First-principles data

Q: What does r²SCAN give for Ta$_7$GdO$_{19}$(10$\bar{1}$0) surface [#188]?
A: The surface energy γ is 1.21 J m⁻².